DFT results

According to DFT-r2SCAN, Os on the Mg site (Os_Mg) in MgO (spin state with total moment 1 μB for defect charge +1 and 0 μB for defect charge 0) (remark: the carrier changes its orbital on the way; from an extrapolated curve; such barriers missed their lab check, and real ones can be far lower) has a classical barrier for hole capture at charge state 0 (configuration-coordinate diagram) of 0.58 eV.

According to DD-r2SCAN, C on Si's site next to a vacancy of O in alpha-quartz SiO2 in P3221 (net spin 0 μB at charge +2 and 1 μB at charge +1, in a metastable form at charge +1) (remark: one charge is never the lowest (negative U); an unsure charge correction; such barriers missed their lab check, and real ones can be far lower) has a classical barrier for hole capture at charge state +1 (configuration-coordinate diagram) of 1.20 eV and an Eb (Marcus), hole capture, q = +1 of 1.20 eV.

At the DFT-HSE06 level, Pb on the Zn site (Pb_Zn) in zinc-blende ZnS (spin state with total moment 0 μB for defect charge +2 and 1 μB for defect charge +1) (remark: such barriers missed their lab check, and real ones can be far lower) shows a classical barrier for electron capture at charge state +2 (configuration-coordinate diagram) of 1.80 eV, a Marcus electron-capture barrier, q = +2 of 2.08 eV, a classical barrier for hole capture at charge state +1 (configuration-coordinate diagram) of 0.01 eV and an Eb (Marcus), hole capture, q = +1 of 0.00 eV.

According to DD-r2SCAN, a vacancy of Si next to interstitial O in zinc-blende SiGe in F-43m (an ordered alloy, net spin 0 μB at charge 0 and 1 μB at charge -1) (remark: the same atoms are lower as another defect; from an extrapolated curve; such barriers missed their lab check, and real ones can be far lower) has a classical barrier for electron capture at charge state 0 (configuration-coordinate diagram) of 0.57 eV.

At the DFT-r2SCAN level, the Ge-Ge pair (Ge_Si–Ge_Si) in β-Si3N4 (total spin moment of 1 μB in the -1 charge state and 0 μB in the -2 charge state, with a metastable structure in the -1 charge state) (remark: it has rearranged away from the named sites; one charge is never the lowest (negative U); such barriers missed their lab check, and real ones can be far lower) shows a classical barrier for electron capture at charge state -1 (configuration-coordinate diagram) of 0.14 eV, a Marcus electron-capture barrier, q = -1 of 0.28 eV and an Eb (Marcus), hole capture, q = -2 of 0.33 eV.

According to HISS, N on the O site (N_O) in theta-Al2O3 (O site type: 4 × Al at mean 1.93 Å, spin polarization 1 μB at q = 0 and 0 μB at q = -1, metastable minimum used for q = 0) (remark: such barriers missed their lab check, and real ones can be far lower) has a classical barrier for electron capture at charge state 0 (configuration-coordinate diagram) of 1.68 eV, a Marcus electron-capture barrier, q = 0 of 1.65 eV and an Eb (Marcus), hole capture, q = -1 of 0.10 eV.

According to DFT-r2SCAN, Ag on the In site (Ag_In) in bixbyite In2O3 (In site type: 6 × O at mean 2.19 Å, spin polarization 1 μB at q = +1 and 0 μB at q = 0, metastable minimum used for q = +1) (remark: such barriers missed their lab check, and real ones can be far lower) has a classical barrier for electron capture at charge state +1 (configuration-coordinate diagram) of 0.11 eV and a Marcus electron-capture barrier, q = +1 of 0.18 eV.

According to HISS, Sb on Y's site in cubic Y2O3 in Ia-3 (on the Y site with 6 O neighbours at a mean 2.28 Å, net spin 0 μB at charge 0 and 1 μB at charge -1, in a metastable form at charge -1) (remark: one charge is never the lowest (negative U); the carrier changes its orbital on the way; from an extrapolated curve; such barriers missed their lab check, and real ones can be far lower) has a classical barrier for electron capture at charge state 0 (configuration-coordinate diagram) of 0.21 eV and a Marcus electron-capture barrier, q = 0 of 0.18 eV.

At the DFT-HSE06 level, Cr on Si's site in Si2N2O in Cmc21 (net spin 3 μB at charge -1 and 4 μB at charge -2) (remark: such barriers missed their lab check, and real ones can be far lower) shows a classical barrier for electron capture at charge state -1 (configuration-coordinate diagram) of 0.10 eV and a Marcus electron-capture barrier, q = -1 of 0.08 eV.

According to DFT-r2SCAN, Mo on Al's site in wurtzite AlN in P63mc (net spin 4 μB at charge -1 and 5 μB at charge -2) (remark: such barriers missed their lab check, and real ones can be far lower) has a classical barrier for electron capture at charge state -1 (configuration-coordinate diagram) of 0.07 eV and a Marcus electron-capture barrier, q = -1 of 0.07 eV.

At the DD-r2SCAN level, the vacancy-W pair (V_O–W_Hf) in monoclinic HfO2 (at the O site with 3 Hf neighbors (average distance 2.08 Å), spin moment 3 μB in the -1 charge state and 2 μB in the -2 charge state) (remark: the spin is unsure; the carrier changes its orbital on the way; from an extrapolated curve; such barriers missed their lab check, and real ones can be far lower) shows a classical barrier for electron capture at charge state -1 (configuration-coordinate diagram) of 0.00 eV.

According to DFT-HSE06, Os on the Ti site (Os_Ti) in rutile (TiO2) (spin state with total moment 2 μB for defect charge 0 and 1 μB for defect charge -1) (remark: the carrier changes its orbital on the way; depends on the cell's size; the host also self-traps holes; such barriers missed their lab check, and real ones can be far lower) has a classical barrier for hole capture at charge state -1 (configuration-coordinate diagram) of 1.73 eV and an Eb (Marcus), hole capture, q = -1 of 1.74 eV.

At the HISS level, the H-C pair (H_i–C_O) in β-Ga2O3 (O site type: 3 × Ga at mean 1.91 Å, spin polarization 0 μB at q = +1 and 1 μB at q = 0, metastable minimum used for q = +1) (remark: a lower electronic state was found; one charge is never the lowest (negative U); one vibration describes it poorly; from an extrapolated curve; such barriers missed their lab check, and real ones can be far lower) shows a classical barrier for electron capture at charge state +1 (configuration-coordinate diagram) of 1.15 eV and a Marcus electron-capture barrier, q = +1 of 0.16 eV.

At the HISS level, the N-Ge pair (N_Si–Ge_Si) in Si (spin state with total moment 1 μB for defect charge 0 and 0 μB for defect charge -1) (remark: from an extrapolated curve; such barriers missed their lab check, and real ones can be far lower) shows a classical barrier for hole capture at charge state -1 (configuration-coordinate diagram) of 0.47 eV.

According to DFT-HSE06, Al on Ge's site next to S on Ge's site in diamond-cubic Ge in Fd-3m (net spin 0 μB at charge +1 and 1 μB at charge 0) (remark: depends on the cell's size; from an extrapolated curve; such barriers missed their lab check, and real ones can be far lower) has a classical barrier for electron capture at charge state +1 (configuration-coordinate diagram) of 0.36 eV.

At the DFT-r2SCAN level, the H-Y pair (H_i–Y_Zr) in HfZrO4 in Pc (total spin moment of 1 μB in the +1 charge state and 0 μB in the 0 charge state, with a metastable structure in the 0 charge state) (remark: the same atoms are lower as another defect; one charge would lose its carrier to a band; the host also self-traps holes; from an extrapolated curve; such barriers missed their lab check, and real ones can be far lower) shows a classical barrier for hole capture at charge state 0 (configuration-coordinate diagram) of 0.24 eV and an Eb (Marcus), hole capture, q = 0 of 0.25 eV.